Calculated properties

crystal & symmetry & functional & result \\
\hline
MoB$_2$O$_6$ & C2 & r²SCAN & mean Bader basin volume (Mo) 10.4 Å³; mean Bader basin volume (B) 1.2 Å³; mean Bader basin volume (O) 14.1 Å³ \\
RbKCoO$_3$ & P2$_1$/m & r2SCAN+U shifted to the HSE06 gap & refractive index at 589 nm (at 17° from a) 2.07; refractive index at 589 nm (at 36° from c) 2.10; refractive index at 589 nm (along b) 2.49 \\
SrInAsO & P6$_3$mc & r²SCAN & electron effective mass 0.15 m_e \\
ScGa(BO$_3$)$_2$ & R$\bar{3}$ & r²SCAN & distance to the next valence band 0.00 eV \\
SrIn$_2$Bi$_2$ & Cmcm & r2SCAN+rVV10 & volume 30.9 Å³/atom \\
TiTaGaC & P$\bar{6}$m2 & r²SCAN & wavelength (dip in reflectance) 540 nm; reflectance (dip in reflectance) 44 % \\
Na$_2$CuF$_4$ & P2$_1$/c & HSE & calculated band gap 4.96 eV \\
AsP & R$\bar{3}$m & r2SCAN+rVV10 & bulk modulus 40 GPa \\
Sc4NBrCl4 & C2/m & r²SCAN & permittivity at 633 nm (ε1) 5.3; permittivity at 633 nm (ε2) 7.7 \\
Fe$_2$Co$_3$Si & Cmmm & r²SCAN & colour CIELAB (L*) 77; colour CIELAB (a*) 0.00; colour CIELAB (b*) -1; colour CIELAB (C*) 1 \\
BiAlRhO$_6$ & P$\bar{3}$1c & r²SCAN & states at the Fermi level per eV per atom of its element (Bi 6s) 0.023; states at the Fermi level per eV per atom of its element (Bi 6p) 0.018; states at the Fermi level per eV per atom of its element (Al 3p) 0.011; states at the Fermi level per eV per atom of its element (Rh 4d) 1.11; states at the Fermi level per eV per atom of its element (O 2p) 0.20 \\
Y8Pt3Te4S & R-3m & r2SCAN+rVV10 & calculated band gap 0.00 eV \\